wurtzite GaN in P63mc, Ca on Ga's site next to interstitial Li, charge +1, spin 1/2, about Cs symmetry, nucleus: N with 4 Ga at 1.92 to 1.95 Å, 2.81 Å from the atom with the most spin, mean of 2 alike / HSE06 / isotropic ¹⁴N hfcc: 4.43 MHz / nitrogen-14 anisotropic hyperfine parameter (A∥ − a)/2: 3.46 MHz / quadrupolar coupling constant C$_Q$ for nitrogen-14: 0.25 MHz / quadrupole asymmetry parameter: 0.47 / spin density integrated over the atom's Voronoi cell: 0.060 electrons / s-projected spin magnetization within the atom's PAW sphere: 0.002 electrons
wurtzite aluminum nitride in P6$_3$mc, hexagonal, B$_{\mathrm{Al}}$–Y$_{\mathrm{Al}}$, charge +1, spin 1/2, about Cs symmetry, nucleus: N with 3 Al at 1.91 to 1.94 Å and 1 Y at 2.96 Å, with the most spin / r²SCAN on HSE06 geometries (remark: in a test radical the isotropic part was over 25% off the all-electron value) / isotropic ¹⁴N hfcc: 47.6 MHz / nitrogen-14 anisotropic hyperfine parameter (A∥ − a)/2: 36.0 MHz